- B2 IrAl: rev-vdW-DF2 (remark: not checked against measurements) free energy of formation at 200 °C from harmonic phonons -0.902 eV atom⁻¹, free energy of formation at 300 °C from harmonic phonons -0.897 eV atom⁻¹, free energy of formation at 400 °C from harmonic phonons -0.892 eV atom⁻¹
- CuAu-ordered GaAlAs2 in #115, silver atom occupying a gallium lattice site (Ag_Ga), ordered alloy: DD-RSH-CAM 0–0 transition energy for electron capture starting from charge state -1 1.17 eV, lattice reorganization energy λ (e⁻ capture, initial q = -1) 0.14 eV, average phonon energy for electron capture in charge state -1 32 meV, lower limit of the Huang-Rhys parameter for electron capture at q = -1 4.3, classical barrier for electron capture by multiphonon emission at a center of charge -1 1.97 eV, peak photon energy emitted if electron capture by the -1 charge state is radiative 1.03 eV
- a 5-layer stack of MoS2 in AbA BcB CaC AcA CaC stacking, sites lettered from the bottom, anions in capitals: rev-vdW-DF2 with spin-orbit coupling (remark: not checked against measurements) difference in mean electrostatic potential at the atomic sites (layer 2 minus layer 1, counted from the bottom) -52.8 mV, difference in mean electrostatic potential at the atomic sites (layer 3 minus layer 2, counted from the bottom) -63.2 mV, difference in mean electrostatic potential at the atomic sites (layer 4 minus layer 3, counted from the bottom) -1.7 mV, difference in mean electrostatic potential at the atomic sites (layer 5 minus layer 4, counted from the bottom) -8.7 mV
- 2×1-reconstructed clean Si(001), reaction PH3(g) → PH2* + H* (dissociative adsorption) at neighbouring atoms of two dimers in one row (bare Si and bare Si), 2.36 nm² surface cell: rev-vdW-DF2//r2SCAN+rVV10 (remark: r2SCAN+rVV10 missed its lab check on barriers; the path was followed in a higher electronic state) activation energy from the adsorbed state 0.41 eV, TS energy vs. separated reactants -0.73 eV, reverse barrier 1.11 eV